formula; space group; case; method; remark; result; experiment
IrAl3; P63/mmc; Pd substituting for Ir, 12.5% Pd; r2SCAN meta-GGA; -; near-Fermi-level density of states (DOS, window half-width ≈ 0.4 eV) 0.216 states/eV per atom; -
LiBa3Ru2O9; P-3m1; -; DFT (PBEsol); -; near-Fermi-level density of states (DOS, window half-width ≈ 0.4 eV) 0.600 states/eV per atom; -
La2Pd4Sb3As; P-4m2, tetragonal; neutral V(Pd) defect (site 2 of 3), 30-atom cell; HISS; -; near-Fermi-level density of states (DOS, window half-width ≈ 0.4 eV) 0.302 states/eV per atom; -
AuAgIn4; P4/mmm, tetragonal; neutral Au(In) defect, 24-atom cell; r2SCAN+SOC; -; near-Fermi-level density of states (DOS, window half-width ≈ 0.4 eV) 0.350 states/eV per atom; -
Zr2Si; I4/mcm; In substituting for Zr, 1 in 16; r2SCAN meta-GGA; -; near-Fermi-level density of states (DOS, window half-width ≈ 0.4 eV) 0.566 states/eV per atom; -
Mg2La8Ag4ZnCu; P2/m, monoclinic; -; DFT (PBEsol); -; "near-Fermi-level density of states (DOS, window half-width ≈ 0.4 eV) 1.038 states/eV per atom; modulus of rigidity (Hill average) 11.37 GPa; E_VRH 31.77 GPa; highest zone-center phonon frequency of the computed cell 200.7 cm-1; polycrystalline Poisson's ratio ν (Hill average) 0.397; longitudinal wave velocity of the polycrystalline aggregate 3.145 km s⁻¹"; -
Pa3P4; I-43d; Cl substituting for P, 1 in 16; OFR2; -; near-Fermi-level density of states (DOS, window half-width ≈ 0.4 eV) 1.456 states/eV per atom; -
TiNbZnSn; Pmmm, orthorhombic; Sb(Sn) defect, 1 in 8; r2SCAN+SOC; -; near-Fermi-level density of states (DOS, window half-width ≈ 0.4 eV) 0.476 states/eV per atom; -
RuNi4; I4/m; neutral Ni vacancy, 30-atom cell; optB88-vdW; -; near-Fermi-level density of states (DOS, window half-width ≈ 0.4 eV) 1.626 states/eV per atom; -
Mg4Pd3; R-3, rhombohedral; -; DFT (PBEsol); doubtful; near-Fermi-level density of states (DOS, window half-width ≈ 0.4 eV) 0.388 states/eV per atom; -
HfTi4C2N3; C2/m, monoclinic; neutral V(N) defect (next to 1 Hf and 5 Ti), 30-atom cell; r2SCAN+SOC; -; near-Fermi-level density of states (DOS, window half-width ≈ 0.4 eV) 0.324 states/eV per atom; -
ScTe3; -; neutral Te vacancy (6-fold site) in a sheet, 32-atom cell; r2SCAN meta-GGA; -; near-Fermi-level density of states (DOS, window half-width ≈ 0.4 eV) 0.245 states/eV per atom; -
Rh2NiAl3; P4/mmm; neutral Ni vacancy, 24-atom cell; HSE12s; -; near-Fermi-level density of states (DOS, window half-width ≈ 0.4 eV) 0.231 states/eV per atom; -
Y2MnAuC; P4/mmm, tetragonal; O(C) defect, 1 in 6; DFT (PBEsol); -; "near-Fermi-level density of states (DOS, window half-width ≈ 0.4 eV) 0.702 states/eV per atom; total spin moment per cell 0.001 μB; largest local magnetic moment (spin contribution) 2.238 μB"; -
Ta2MoN3; P-6m2, hexagonal; P(N) defect (next to 6 Ta), 1 in 12; mBEEF; -; near-Fermi-level density of states (DOS, window half-width ≈ 0.4 eV) 0.316 states/eV per atom; -
CsCl-type RhIn; Pm-3m; Ta substituting for Rh, 12.5% Ta; DFT (PBEsol); -; near-Fermi-level density of states (DOS, window half-width ≈ 0.4 eV) 0.636 states/eV per atom; -
Ti3WAl2C2; P3m1, trigonal; neutral V(C) defect (next to 6 Ti), 32-atom cell; r2SCAN+SOC; -; near-Fermi-level density of states (DOS, window half-width ≈ 0.4 eV) 0.465 states/eV per atom; -
Ca2Ir3PtSi4; C222; Mn substituting for Ir (4-fold site), 1 in 9; HSE06 hybrid DFT; -; "near-Fermi-level density of states (DOS, window half-width ≈ 0.4 eV) 0.383 states/eV per atom; spin polarization P close to the Fermi level -1.14 %; total spin moment per cell 4.14 μB; largest local magnetic moment (spin contribution) 4.181 μB"; -
Ca2LaIn9; P4/mmm, tetragonal; Hg(In) defect (site 4 of 4), 1 in 18; r2SCAN+SOC; -; near-Fermi-level density of states (DOS, window half-width ≈ 0.4 eV) 0.472 states/eV per atom; -
Hf3ZrC2; R-3m; Nb substituting for Hf, 1 in 12; r2SCAN meta-GGA; -; near-Fermi-level density of states (DOS, window half-width ≈ 0.4 eV) 0.537 states/eV per atom; -
Pd3PtZn2; P4/mmm, tetragonal; -; HSEsol; -; near-Fermi-level density of states (DOS, window half-width ≈ 0.4 eV) 0.342 states/eV per atom; -
Sr3Mg3Ga8; C2/m, monoclinic; neutral V(Sr) defect (site 1 of 2), 28-atom cell; DFT (PBEsol); -; near-Fermi-level density of states (DOS, window half-width ≈ 0.4 eV) 0.321 states/eV per atom; -
Y3Ru3Ga8; C2/m, monoclinic; neutral Ga(i) defect, 28-atom cell; HSE06 hybrid DFT; -; near-Fermi-level density of states (DOS, window half-width ≈ 0.4 eV) 0.372 states/eV per atom; -
WC-type VN; P-6m2, hexagonal; -; DFT (PBEsol); -; "near-Fermi-level density of states (DOS, window half-width ≈ 0.4 eV) 0.241 states/eV per atom; modulus of rigidity (Hill average) 281.4 GPa; E_VRH 670.6 GPa; elastic stiffness c11 671.2 GPa; elastic stiffness c12 206.7 GPa; elastic stiffness c13 143.2 GPa"; VN (NaCl type, Fm-3m): shear modulus 142 GPa, Young's modulus 357 GPa
Sr16Cu15Pd; P-6m2, hexagonal; -; HSEsol; -; near-Fermi-level density of states (DOS, window half-width ≈ 0.4 eV) 0.464 states/eV per atom; -
W3RhB3; Cmcm, orthorhombic; neutral V(W) defect (4-fold site), 42-atom cell; HSE06 hybrid DFT; -; near-Fermi-level density of states (DOS, window half-width ≈ 0.4 eV) 0.313 states/eV per atom; -
Zr10ZnCdPb6; P-31m, trigonal; -; HSE12s; -; near-Fermi-level density of states (DOS, window half-width ≈ 0.4 eV) 0.625 states/eV per atom; -
Co2Ni3Ru3Ge2Si6; P1, triclinic; -; DFT (PBEsol); -; "near-Fermi-level density of states (DOS, window half-width ≈ 0.4 eV) 0.364 states/eV per atom; mixing energy relative to CoNi3GeSi3 and CoRu3GeSi3 in the R3 structure -52.26 meV per atom"; -
ZrTi2MoN2; P2/m; neutral Ti-on-Mo antisite, 24-atom cell; r2SCAN+SOC; -; near-Fermi-level density of states (DOS, window half-width ≈ 0.4 eV) 0.491 states/eV per atom; -
Ni2In3; P-3m1; -; HSE12s; -; near-Fermi-level density of states (DOS, window half-width ≈ 0.4 eV) 0.270 states/eV per atom; -
Zr2CoPd3Ge3; Amm2, orthorhombic; -; MGGAC; -; near-Fermi-level density of states (DOS, window half-width ≈ 0.4 eV) 0.608 states/eV per atom; -
NbAuAl; P-6m2, hexagonal; -; DFT (PBEsol); -; near-Fermi-level density of states (DOS, window half-width ≈ 0.4 eV) 0.628 states/eV per atom; -